{"compound": "GeSiC2", "space_group": "R3m", "system": "at 5 GPa", "method": "DFT-HSE06", "calculated minimum direct energy gap [eV]": 2.953}
{"compound": "wurtzite BeTe", "system": "(0001) plane strained biaxially by -1.2%", "lab value": "unstrained BeTe (F-43m): smallest direct gap = 4.2 eV", "method": "DFT-r2SCAN", "calculated minimum direct energy gap [eV]": 3.363}